{"compound": "amorphous 2:1:3 indium-gallium-zinc oxide", "system": "O atom (bonded to 3 In and 1 Zn at 2.12 to 2.25 Å), defect-free, melt-quenched sample 6", "method": "LAK on r²SCAN geometries", "remark": "such values missed their lab check; a learned potential made the glass", "quadrupole coupling C_Q of ¹⁷O [MHz]": -2.14}
{"compound": "amorphous In-Ga-Zn oxide (In:Ga:Zn = 3:2:1)", "system": "O atom (bonded to 3 In and 1 Ga; to 2 In and 1 Ga without the defect; 2.96 Å from the defect) at interstitial H (charge -1; as a hydroxyl; nearest metals Ga at 2.6 Å, Ga at 2.6 Å, In at 2.6 Å, Ga at 2.6 Å and In at 2.7 Å)", "method": "HSE06 on r²SCAN geometries", "remark": "such values missed their lab check; a learned potential made the glass; it may ionize in a larger cell; metals trap two of the electrons, and in HSE06 such forms are almost never as stable as charge +1", "quadrupole coupling C_Q of ¹⁷O [MHz]": 3.29}
{"compound": "In-Zn-O in the amorphous phase (In:Zn at. ratio 5:1)", "system": "O atom (bonded to 3 In; 3.70 Å from the defect) at interstitial H (charge +1; as a hydroxyl; nearest metals Zn at 2.4 Å, In at 2.7 Å, In at 2.8 Å, In at 3.0 Å and In at 3.5 Å)", "method": "DFT (r2SCAN)", "remark": "such values missed their lab check; a learned potential made the glass", "quadrupole coupling C_Q of ¹⁷O [MHz]": 4.54, "field-gradient asymmetry η": 0.82}
{"compound": "Ga-Zn-O in the amorphous phase (Ga:Zn at. ratio 1:5)", "system": "O atom (bonded to 2 Ga and 1 Zn at 1.83 to 1.96 Å), defect-free, melt-quenched sample 4", "method": "r²SCAN with semicore states", "remark": "such values missed their lab check; a learned potential made the glass", "quadrupole coupling C_Q of ¹⁷O [MHz]": 4.94}
{"compound": "amorphous 2:1:2 indium-gallium-zinc oxide", "system": "O atom (bonded to 2 In and 1 Ga; 3.70 Å from the defect) at an O vacancy holding one H (charge +1; as H on metal; the missing O was bonded to 1 Ga and 3 Zn; nearest metals Zn at 2.0 Å, Zn at 2.2 Å, Ga at 2.3 Å, Zn at 2.7 Å and Zn at 3.3 Å)", "method": "HSE06 on r²SCAN geometries", "remark": "such values missed their lab check; a learned potential made the glass", "quadrupole coupling C_Q of ¹⁷O [MHz]": 5.67}
{"compound": "Ga-Zn-O in the amorphous phase (Ga:Zn at. ratio 5:1)", "system": "O atom (bonded to 3 Ga and 1 Zn; to 2 Ga and 2 Zn without the defect; 3.39 Å from the defect) at interstitial H (charge +1; as a hydroxyl; nearest metals Ga at 2.4 Å, Ga at 2.4 Å, Ga at 2.5 Å, Ga at 2.9 Å and Zn at 3.1 Å)", "method": "LAK on r²SCAN geometries", "remark": "such values missed their lab check; a learned potential made the glass", "quadrupole coupling C_Q of ¹⁷O [MHz]": -3.37}
{"compound": "amorphous In-Ga-Zn oxide (In:Ga:Zn = 1:2:1)", "system": "O atom (bonded to 1 In, 1 Ga and 2 Zn at 1.96 to 2.20 Å), defect-free, quenched sample 8", "method": "r²SCAN with semicore states", "remark": "such values missed their lab check; a learned potential made the glass; the sign means little, as η is near 1", "quadrupole coupling C_Q of ¹⁷O [MHz]": 2.38}
{"compound": "In-Ga-O in the amorphous phase (In:Ga at. ratio 1:5)", "system": "O atom (bonded to 3 Ga at 1.86 to 1.87 Å), defect-free, melt-quenched sample 3", "method": "LAK on r²SCAN geometries", "remark": "such values missed their lab check; a learned potential made the glass", "quadrupole coupling C_Q of ¹⁷O [MHz]": 5.60}
{"compound": "In-Ga-O in the amorphous phase (In:Ga at. ratio 2:1)", "system": "O atom (bonded to 2 In and 2 Ga; 3.07 Å from the defect) at interstitial H (charge +1; as a hydroxyl; nearest metals Ga at 2.5 Å, In at 2.7 Å, In at 2.8 Å, Ga at 3.1 Å and In at 3.1 Å)", "method": "HSE06 on r²SCAN geometries", "remark": "such values missed their lab check; a learned potential made the glass; includes a lasting rearrangement of the glass", "quadrupole coupling C_Q of ¹⁷O [MHz]": 2.22}
{"compound": "In-Zn-O in the amorphous phase (In:Zn at. ratio 1:5)", "system": "O atom (bonded to 4 Zn at 1.94 to 2.02 Å) (the lower in coupling of 2 such), defect-free, melt-quenched sample 4", "method": "r²SCAN with semicore states", "remark": "such values missed their lab check; a learned potential made the glass", "quadrupole coupling C_Q of ¹⁷O [MHz]": -1.51}
{"compound": "amorphous In-Ga-Zn oxide (In:Ga:Zn = 5:1:6)", "system": "O atom (bonded to 2 In and 2 Zn at 2.06 to 2.20 Å), defect-free, quenched sample 5", "method": "r²SCAN with semicore states", "remark": "such values missed their lab check; a learned potential made the glass", "quadrupole coupling C_Q of ¹⁷O [MHz]": 4.96}
{"compound": "amorphous In-Ga-Zn oxide (In:Ga:Zn = 2:3:1)", "system": "O atom (bonded to 1 In and 2 Ga; 2.43 Å from the defect) at interstitial H (charge -1; as H on metal; nearest metals Ga at 1.7 Å, In at 1.9 Å, Ga at 2.8 Å, Ga at 3.0 Å and Ga at 3.0 Å)", "method": "DFT (r2SCAN)", "remark": "such values missed their lab check; a learned potential made the glass; usually not the lowest form at this charge", "quadrupole coupling C_Q of ¹⁷O [MHz]": 6.48, "field-gradient asymmetry η": 0.39}
{"compound": "a-Ga2O3", "system": "O atom (bonded to 3 Ga; 3.76 Å from the defect) at an O vacancy (charge 0; the missing O was bonded to 2 Ga; nearest metals Ga at 1.4 Å, Ga at 1.6 Å, Ga at 2.7 Å, Ga at 3.6 Å and Ga at 3.6 Å)", "method": "HSE06 on r²SCAN geometries", "remark": "such values missed their lab check; a learned potential made the glass; the sign means little, as η is near 1", "quadrupole coupling C_Q of ¹⁷O [MHz]": 5.22}
{"compound": "In-Ga-O in the amorphous phase (In:Ga at. ratio 1:2)", "system": "O atom (bonded to 1 In and 2 Ga at 1.85 to 2.11 Å) (the higher in coupling of 2 such), defect-free, melt-quenched sample 5", "method": "r²SCAN with semicore states", "remark": "such values missed their lab check; a learned potential made the glass", "quadrupole coupling C_Q of ¹⁷O [MHz]": 5.86}
{"compound": "amorphous 1:3:6 indium-gallium-zinc oxide", "system": "O atom (bonded to 1 In, 1 Ga and 1 Zn; 3.16 Å from the defect) at an O vacancy (charge 0; the missing O was bonded to 1 Ga and 3 Zn; nearest metals Ga at 1.6 Å, Zn at 1.7 Å, Zn at 1.8 Å, Zn at 2.7 Å and Zn at 3.0 Å)", "method": "LAK on r²SCAN geometries", "remark": "such values missed their lab check; a learned potential made the glass", "quadrupole coupling C_Q of ¹⁷O [MHz]": 5.01}
{"compound": "amorphous 10:1:1 indium-gallium-zinc oxide", "system": "O atom (bonded to 4 In at 2.13 to 2.30 Å), defect-free, melt-quenched sample 6", "method": "LAK on r²SCAN geometries", "remark": "such values missed their lab check; a learned potential made the glass", "quadrupole coupling C_Q of ¹⁷O [MHz]": -1.27}
{"compound": "amorphous 3:1:1 indium-gallium-zinc oxide", "system": "O atom (bonded to 3 In and 1 Zn; 2.53 Å from the defect) at interstitial H (charge -1; as a hydroxyl; nearest metals Zn at 2.4 Å, In at 2.6 Å, Ga at 2.6 Å, In at 2.7 Å and In at 2.9 Å)", "method": "DFT (r2SCAN)", "remark": "such values missed their lab check; a learned potential made the glass; metals trap two of the electrons, and in HSE06 such forms are almost never as stable as charge +1; includes a lasting rearrangement of the glass", "quadrupole coupling C_Q of ¹⁷O [MHz]": -2.24, "field-gradient asymmetry η": 0.57}
{"compound": "melt-quenched amorphous InGaZnO4 (quench rate 3 K/ps)", "system": "O atom (bonded to 2 Ga and 2 Zn; 3.67 Å from the defect) at interstitial H (charge +1; as a hydroxyl; nearest metals Ga at 2.4 Å, Zn at 2.5 Å, In at 2.9 Å, Zn at 3.0 Å and Ga at 3.3 Å)", "method": "DFT (r2SCAN)", "remark": "such values missed their lab check; a learned potential made the glass; the sign means little, as η is near 1", "quadrupole coupling C_Q of ¹⁷O [MHz]": 3.26, "field-gradient asymmetry η": 0.93}
{"compound": "amorphous In-Zn oxide (In:Zn = 1:1)", "system": "O atom (bonded to 1 In and 2 Zn; to 2 In and 2 Zn without the defect; 2.34 Å from the defect) at interstitial H (charge +1; as a hydroxyl; nearest metals In at 2.6 Å, In at 2.6 Å, In at 2.8 Å, Zn at 2.9 Å and Zn at 3.1 Å)", "method": "DFT (r2SCAN)", "remark": "such values missed their lab check; a learned potential made the glass", "quadrupole coupling C_Q of ¹⁷O [MHz]": 3.77, "field-gradient asymmetry η": 0.49}
{"compound": "a-In2O3", "system": "O atom (bonded to 4 In; 2.90 Å from the defect) at an O vacancy (charge +2; the missing O was bonded to 3 In; nearest metals In at 2.3 Å, In at 2.3 Å, In at 2.6 Å, In at 3.0 Å and In at 3.5 Å)", "method": "LAK on r²SCAN geometries", "remark": "such values missed their lab check; a learned potential made the glass; includes a lasting rearrangement of the glass", "quadrupole coupling C_Q of ¹⁷O [MHz]": -2.65}
{"compound": "In-Ga-O in the amorphous phase (In:Ga at. ratio 3:1)", "system": "O atom (bonded to 1 In and 2 Ga; 2.49 Å from the defect) at an O vacancy (charge +2; the missing O was bonded to 2 In and 2 Ga; nearest metals Ga at 2.3 Å, In at 2.3 Å, Ga at 2.4 Å, In at 2.6 Å and Ga at 3.4 Å)", "method": "DFT (r2SCAN)", "remark": "such values missed their lab check; a learned potential made the glass; includes a lasting rearrangement of the glass; the sign means little, as η is near 1", "quadrupole coupling C_Q of ¹⁷O [MHz]": -4.07, "field-gradient asymmetry η": 0.92}
{"compound": "amorphous 1:4:1 indium-gallium-zinc oxide", "system": "O atom (bonded to 1 In and 2 Ga; 3.20 Å from the defect) at interstitial H (charge -1; as a hydroxyl; nearest metals Ga at 2.4 Å, In at 2.4 Å, Ga at 2.5 Å, Zn at 2.6 Å and Ga at 2.7 Å)", "method": "DFT (r2SCAN)", "remark": "such values missed their lab check; a learned potential made the glass; metals trap two of the electrons, and in HSE06 such forms are almost never as stable as charge +1", "quadrupole coupling C_Q of ¹⁷O [MHz]": 6.39, "field-gradient asymmetry η": 0.78}
{"compound": "In-Zn-O in the amorphous phase (In:Zn at. ratio 1:3)", "system": "O atom (bonded to 1 In and 2 Zn; 3.81 Å from the defect) at two interstitial H from a split H2 (charge 0; as one H on metal and a hydroxyl; the metals nearest to either H are Zn at 1.6 Å, Zn at 2.3 Å, Zn at 2.4 Å, Zn at 2.4 Å and Zn at 2.6 Å)", "method": "LAK on r²SCAN geometries", "remark": "such values missed their lab check; a learned potential made the glass", "quadrupole coupling C_Q of ¹⁷O [MHz]": 2.23}
{"compound": "In-Ga-O in the amorphous phase (In:Ga at. ratio 1:1)", "system": "O atom (of a hydroxyl; neighbours Ga at 2.06 Å (which has 5 O), In at 2.24 Å (4 O), In at 2.30 Å (5 O); H at 0.977 Å; 0.98 Å from the defect) at interstitial H (charge -1; as a hydroxyl; nearest metals Ga at 2.6 Å, In at 2.7 Å, In at 2.9 Å, In at 2.9 Å and Ga at 2.9 Å)", "method": "HSE06 on r²SCAN geometries", "remark": "such values missed their lab check; a learned potential made the glass; metals trap two of the electrons, and in HSE06 such forms are almost never as stable as charge +1", "quadrupole coupling C_Q of ¹⁷O [MHz]": -6.22, "field-gradient asymmetry η": 0.17}